When an isolated system of one neutral potassium atom and one neutral palladium atom (lowest-energy state found, with respect to the isolated atoms) is calculated with scalar-relativistic CCSD(T) (remark: not checked against measurements), the pair potential V(r) at r = 1.3 Å is 30.60 eV, the pair potential V(r) at r = 1.4 Å is 19.28 eV, the pair potential V(r) at r = 1.5 Å is 11.89 eV, the pair potential V(r) at r = 1.6 Å is 7.121 eV, the pair potential V(r) at r = 1.8 Å is 2.168 eV and the pair potential V(r) at r = 2 Å is 0.218 eV.